{"compound": "adsorbate-free m-ZrO₂(-111)", "system": "reaction Zr* + CF3COOH(g) → Zr(CF3COO)* + H* (on O) at a top Zr atom (originally bonded to 6 O), 1.33 nm² cell", "method": "ωB97M-V//r2SCAN+rVV10", "remark": "not checked against measurements", "reaction energy for uptake of the ligand [eV]": -3.01}
{"compound": "β-ZrF₄ (100) surface", "system": "reaction Zr* + F* + HCOOH(g) → Zr(HCOO)* + HF(g) at a top Zr atom (originally bonded to 6 F), 1.54 nm² cell", "method": "rev-vdW-DF2//r2SCAN+rVV10", "remark": "not checked against measurements", "reaction energy for uptake of the ligand [eV]": -0.33}
{"compound": "fluorinated (111) facet of bixbyite In₂O₃ carrying 3.4 F per square nanometre", "system": "reaction InH2* + F* + H2(g) → InH3* + HF(g) at a top In atom (originally bonded to 3 O and 3 F), 1.78 nm² cell", "method": "RPBE//r2SCAN+rVV10", "remark": "not checked against measurements; a state may be metastable", "reaction energy for uptake of the ligand [eV]": 1.26}
{"compound": "fluorinated hexagonal wurtzite (P6_3mc) ZnO(10-10) with 11.9 F/nm²", "system": "reaction Zn* + F* + CH3OH(g) → Zn(OCH3)* + HF(g) at a top Zn atom (originally bonded to 4 F and 1 O), 1.34 nm² cell", "method": "ωB97M-V//r2SCAN+rVV10", "remark": "not checked against measurements; the surface is metastable, as it has a lower form", "reaction energy for uptake of the ligand [eV]": -0.07}
{"compound": "(01-12) GaF₃ at the fivefold site", "system": "reaction Ga(CH3)* + F* + CH4(g) → Ga(CH3)2* + HF(g) at a top Ga atom (originally bonded to 5 F), 2.01 nm² cell", "method": "rev-vdW-DF2//r2SCAN+rVV10", "remark": "not checked against measurements; a state may be metastable", "reaction energy for uptake of the ligand [eV]": 1.53}
{"compound": "MgCl2(10-14)", "system": "reaction Mg* + en(g) → Mg(en)* (en = ethylenediamine) at a top Mg atom (originally bonded to 5 Cl), 1.56 nm² cell", "method": "rev-vdW-DF2//r2SCAN+rVV10", "remark": "not checked against measurements", "reaction energy for uptake of the ligand [eV]": -1.76}
{"compound": "YF₃ (010)", "system": "reaction Y* + F* + H2(g) → YH* + HF(g) at a top Y atom (originally bonded to 8 F), 1.66 nm² cell", "method": "ωB97M-V//r2SCAN+rVV10", "remark": "not checked against measurements", "reaction energy for uptake of the ligand [eV]": 2.40}
{"compound": "surface-fluorinated rutile-type SnO₂(110) with an areal F density of 9.3 nm⁻²", "system": "reaction SnCl* + F* + HCl(g) → SnCl2* + HF(g) at a top Sn atom (originally bonded to 5 O and 1 F), 1.29 nm² cell", "method": "ωB97M-V//r2SCAN+rVV10", "remark": "not checked against measurements; a state may be metastable; sensitive to the slab's thickness", "reaction energy for uptake of the ligand [eV]": 2.57}
{"compound": "InF₃ (01-12)", "system": "reaction In* + pyridine(g) → In(py)* (py = pyridine) at a top In atom (originally bonded to 6 F), 1.17 nm² cell", "method": "ωB97M-V//r2SCAN+rVV10", "remark": "not checked against measurements", "reaction energy for uptake of the ligand [eV]": -1.20}
{"compound": "α-AlF3(01-12) with one added AlF3 unit", "system": "reaction Al* + F* + C2H6(g) → Al(C2H5)* + HF(g) at the added Al atom (originally bonded to 5 F), 1.92 nm² cell", "method": "ωB97M-V//r2SCAN+rVV10", "remark": "not checked against measurements", "reaction energy for uptake of the ligand [eV]": 1.85}
{"compound": "NiF2(110)", "system": "reaction Ni* + F* + Hhfac(g) → Ni(hfac)* + HF(g) at a top Ni atom (originally bonded to 5 F), 1.20 nm² cell", "method": "RPBE//r2SCAN+rVV10", "remark": "not checked against measurements", "reaction energy for uptake of the ligand [eV]": 0.70}
{"compound": "fluorinated α-phase Al₂O₃(0001) with 10.2 F per square nanometre", "system": "reaction Al(CO)* + CO(g) → Al(CO)2* at a top Al atom (originally bonded to 3 F and 3 O), in a rebuilt form of the surface, 1.37 nm² cell", "method": "HSE06-D3(BJ)//r2SCAN+rVV10", "remark": "not checked against measurements; a state may be metastable; the starting site has a lower form; the surface has many rebuilt forms, and lower ones may exist", "reaction energy for uptake of the ligand [eV]": 0.02}
{"compound": "SnF₄ (001)", "system": "reaction Sn* + F* + H2(g) → SnH* + HF(g) at a top Sn atom (originally bonded to 6 F), 1.65 nm² cell", "method": "rev-vdW-DF2//r2SCAN+rVV10", "remark": "not checked against measurements; a state may be metastable", "reaction energy for uptake of the ligand [eV]": 0.08}
{"compound": "fluorinated (-111) facet of m-ZrO₂ carrying 18.0 F per square nanometre", "system": "reaction ZrH2* + F* + H2(g) → ZrH3* + HF(g) at a top Zr atom (originally bonded to already come out onto the surface, 6.4 Å from its site, and has 6 F), in a rebuilt form of the surface, 1.33 nm² cell", "method": "RPBE//r2SCAN+rVV10", "remark": "not checked against measurements; includes a rearrangement of the surface; the surface has many rebuilt forms, and lower ones may exist; the surface is metastable, as it has a lower form", "reaction energy for uptake of the ligand [eV]": 1.34}
{"compound": "clean a-HfO₂", "system": "reaction Hf(OCH3)* + CH3OH(g) → Hf(OCH3)2* + H* (on O) at a top Hf atom (originally bonded to 5 O), 1.19 nm² cell", "method": "rev-vdW-DF2//r2SCAN+rVV10", "remark": "not checked against measurements; a state may be metastable; one patch of a glass that a learned potential made", "reaction energy for uptake of the ligand [eV]": -1.36}
{"compound": "LaF₃ (0001)", "system": "reaction La(acac)* + F* + Sn(acac)2(g) → La(acac)2* + SnF(acac)(g) at a top La atom (originally bonded to 9 F), 1.33 nm² cell", "method": "HSE06-D3(BJ)//r2SCAN+rVV10", "remark": "not checked against measurements; a state may be metastable", "reaction energy for uptake of the ligand [eV]": -0.25}
{"compound": "fluorinated (111) facet of bixbyite Y₂O₃ carrying 3.1 F per square nanometre", "system": "reaction Y* + F* + Sn(acac)2(g) → Y(acac)* + SnF(acac)(g) at a top Y atom (originally bonded to 3 O and 3 F), 1.94 nm² cell", "method": "HSE06-D3(BJ)//r2SCAN+rVV10", "remark": "not checked against measurements; a state may be metastable", "reaction energy for uptake of the ligand [eV]": -0.12}
{"compound": "Cu(111) with an adatom", "system": "reaction Cu(acac)* + Hacac(g) → Cu(acac)2* + 0.5 H2(g) at the added Cu atom (originally bonded to 3 Cu), 1.37 nm² cell", "method": "RPBE//r2SCAN+rVV10", "remark": "not checked against measurements; crowded by its periodic images", "reaction energy for uptake of the ligand [eV]": 1.51}
{"compound": "(100) ScF₃ at the fivefold site", "system": "reaction Sc(CH3)* + F* + CH4(g) → Sc(CH3)2* + HF(g) at a top Sc atom (originally bonded to 5 F), 1.62 nm² cell", "method": "RPBE//r2SCAN+rVV10", "remark": "not checked against measurements; a state may be metastable", "reaction energy for uptake of the ligand [eV]": 3.10}
{"compound": "HfF₄ (amorphous)", "system": "reaction HfCl* + F* + HCl(g) → HfCl2* + HF(g) at a top Hf atom (originally bonded to 6 F), 1.39 nm² cell", "method": "HSE06-D3(BJ)//r2SCAN+rVV10", "remark": "not checked against measurements; one site of one small amorphous model", "reaction energy for uptake of the ligand [eV]": 0.15}
{"compound": "Si₃N₄(0001) (beta phase) with surface concentrations of 6.0 × 10¹⁴ F/cm² and 6.0 × 10¹⁴ NH/cm²", "system": "reaction Si* + F* + SiCl4(g) → SiCl* + SiFCl3(g) at a top Si atom (originally bonded to 3 N and 1 F), 1.50 nm² cell", "method": "r2SCAN+rVV10", "remark": "not checked against measurements", "reaction energy for uptake of the ligand [eV]": 0.12}
{"compound": "ZnF₂ (110)", "system": "reaction Zn* + NH3(g) → Zn(NH3)* at a top Zn atom (originally bonded to 5 F), 1.65 nm² cell", "method": "r2SCAN+rVV10", "remark": "not checked against measurements", "reaction energy for uptake of the ligand [eV]": -1.64}
{"compound": "Ga₂O₃(010) (β phase, bare surface)", "system": "reaction Ga(acnac)2* + Hacnac(g) → Ga(acnac)3* + H* (on O) (acnac = 4-iminopent-2-en-2-olate) at a top Ga atom (originally bonded to 3 O), 1.37 nm² cell", "method": "RPBE//r2SCAN+rVV10", "remark": "not checked against measurements; a state may be metastable; crowded by its periodic images; the surface is metastable, as it has a lower form", "reaction energy for uptake of the ligand [eV]": 0.88}
{"compound": "clean (110) facet of rutile-structured TiO₂", "system": "reaction Ti(hfac)3* + Hhfac(g) → Ti(hfac)4* + H* (on O) at a top Ti atom (originally bonded to 5 O), 1.15 nm² cell", "method": "r2SCAN+rVV10", "remark": "not checked against measurements; a state may be metastable; crowded by its periodic images; sensitive to the slab's thickness", "reaction energy for uptake of the ligand [eV]": -0.49}
{"compound": "amorphous AlOF", "system": "reaction Al* + NH3(g) → Al(NH3)* at a top Al atom (originally bonded to 4 F and 2 O), in a rebuilt form of the surface, 1.39 nm² cell", "method": "HSE06-D3(BJ)//r2SCAN+rVV10", "remark": "not checked against measurements; a state may be metastable; one site of one small amorphous model", "reaction energy for uptake of the ligand [eV]": -1.27}
{"compound": "NiCl₂ (10-14)", "system": "reaction Ni(N2H4)* + N2H4(g) → Ni(N2H4)2* at a top Ni atom (originally bonded to 5 Cl), 1.44 nm² cell", "method": "rev-vdW-DF2//r2SCAN+rVV10", "remark": "not checked against measurements", "reaction energy for uptake of the ligand [eV]": -1.54}
{"compound": "HfOF₂ (amorphous)", "system": "reaction HfBr2* + F* + SiBr4(g) → HfBr3* + SiFBr3(g) at a top Hf atom (originally bonded to 6 F), 1.39 nm² cell", "method": "r2SCAN+rVV10", "remark": "not checked against measurements; a state may be metastable; one site of one small amorphous model", "reaction energy for uptake of the ligand [eV]": -0.16}